First-principles data

ordered Ge<sub>0.25</sub>Si<sub>0.75</sub> in #115, Li on the Si site, at the 2g position of the ordered alloy, a site surrounded by 2 Si and 2 Ge atoms at 2.38 Å on average / r2SCAN with HSE06 band edges (remark: a charge may not be stable; this method missed its lab check on levels) / E<sub>ZPL</sub> (hole capture, initial charge -1): 0.67 eV / Franck–Condon relaxation energy on hole trapping by the -1 charge state: 0.16 eV / mean energy of the phonons coupled to hole capture by a centre of charge -1: 27 meV / lower bound on the Huang–Rhys factor S for hole capture in charge state -1: 5.8 / ΔE<sub>b</sub> (classical, nonradiative hole capture, q = -1): 0.43 eV / photoluminescence linewidth at 300 K for recombination of a valence-band hole with the defect in charge state -1: 0.22 eV